First-principles data

Li2BaSiS4 (I-42m); PBEsol; volume: 21.3 Å³/atom